DFT results

compound; space group; system; theory; result
In1 O8 Sc3 Zn2; Cm, #8; ε_biax = +1.5% in the (010) plane; DFT (PBE); "maximum first-shell Zn–neighbour separation r_max 2.089 Å; (010) out-of-plane strain -1.364 %"
As4 Ca1 Mg1 Zn4; P2/m, #10; ε_biax = -3.6% in the (001) plane; DFT (PBEsol); "maximum first-shell Zn–neighbour separation r_max 2.910 Å; (001) out-of-plane strain 2.551 %"
N2 Si1 Zn1; P2_1/c, #14; ε_biax = -1% in the (001) plane; DFT (PBE); "maximum first-shell Zn–neighbour separation r_max 2.108 Å; (001) out-of-plane strain 0.641 %"
K4 P2 Zn1; C222_1, #20; ε_biax = +1.5% in the (001) plane; DFT (r2SCAN); "maximum first-shell Zn–neighbour separation r_max 2.191 Å; (001) out-of-plane strain -0.957 %"
ZnSnO3; C2/m; +3% uniaxial strain along [001]; DFT-LDA; "maximum first-shell Zn–neighbour separation r_max 1.996 Å; average transverse strain -0.939 %"
ordered Mg0.5Zn0.5O; Cm, #8; ε_biax = +2% in the (100) plane; DFT (r2SCAN); "maximum first-shell Zn–neighbour separation r_max 2.005 Å; (100) out-of-plane strain -2.502 %"
Cd3 Mg1 O6 Zn2; Cm, #8; ε_biax = +1.6% in the (001) plane; DFT (PBE); "maximum first-shell Zn–neighbour separation r_max 2.054 Å; (001) out-of-plane strain -2.314 %"
Al2 N4 Zn1 Zr1; Pm, #6; P = 6 GPa; DFT (PBEsol); "maximum first-shell Zn–neighbour separation r_max 2.008 Å; ΔV/V -3.223 %"
Cd1 Ge4 O10 Zn1; Amm2, #38; -; DFT (PBEsol); maximum first-shell Zn–neighbour separation r_max 2.297 Å
Cd1 O3 Zn2; Cm, #8; -1.5% axial strain in the [100] direction; DFT (PBEsol); "maximum first-shell Zn–neighbour separation r_max 2.011 Å; average transverse strain 0.536 %"
Cd3 Mg1 O7 Zn3; Cm, #8; -1.6% axial strain in the [001] direction; DFT (PBE); "maximum first-shell Zn–neighbour separation r_max 2.028 Å; average transverse strain 0.503 %"
C4 Fe1 Zn3; Immm, #71; P = 4 GPa; DFT (PBEsol); "maximum first-shell Zn–neighbour separation r_max 2.812 Å; ΔV/V -2.346 %"